Crystal	System	Theory	Remark	Result
a Ga dangling bond (backed by three N) with added SH near the interface of Al2O3 on Al0.25Ga0.75N(0001)	0.8 Å into the Al0.25Ga0.75N from interface 1, the Ga face, (0001), of Al0.25Ga0.75N against Al2O3	HISS	one site in one model; the site was built around H, so may be tight; a lower structure may be missing; its depth differs with its charge; not checked against measurements	passivation reaction energy (negative if exothermic) exchanging atoms with orthorhombic S8 and H2 molecules (Fermi level at mid-gap of Al0.25Ga0.75N) 0.61 eV; passivation reaction energy (negative if exothermic) from H2S, releasing 1/2 H2 (Fermi level at mid-gap of Al0.25Ga0.75N) 1.11 eV
a C dangling bond (backed by three Si) with added SH near the interface of Al2O3 on 4H-SiC(0001)	1.1 Å into the 4H-SiC from interface 2, the C face, (000-1), of 4H-SiC against Al2O3	HISS	one site in one model; the site was built around H, so may be tight; a lower structure may be missing; the passivant also bonds to other atoms; a nearby site is lower; a lower state of another sort isn't counted; its depth differs with its charge; not checked against measurements	passivation reaction energy (negative if exothermic) exchanging atoms with orthorhombic S8 and H2 molecules (Fermi level at mid-gap of 4H-SiC) 1.64 eV; passivation reaction energy (negative if exothermic) from H2S, releasing 1/2 H2 (Fermi level at mid-gap of 4H-SiC) 2.14 eV